DFT results

triclinic Mg2AgAuIn2Te6 [P1, triclinic] | TPSSh (remark: doubtful: it includes the strain energy of another functional's geometry) | formation energy referenced to the Cm phases of MgAgInTe3 and MgAuInTe3: 0.738 meV per atom